Calculated properties

r2SCAN meta-GGA gives Ta2BP in P6_3/mmc a resistivity from phonons at 300 K (in the basal plane) of 21.76 μΩ cm, a resistivity from phonons at 300 K (along c) of 14.53 μΩ cm, an electron-phonon coupling constant λ of 0.206 and an electrons' mean free path at 300 K of 15.10 nm. r2SCAN meta-GGA gives MgTa2C in P6_3/mmc a resistivity from phonons at 300 K (in the basal plane) of 35.56 μΩ cm, a resistivity from phonons at 300 K (along c) of 28.18 μΩ cm, an electron-phonon coupling constant λ of 0.186 and an electrons' mean free path at 300 K of 11.78 nm.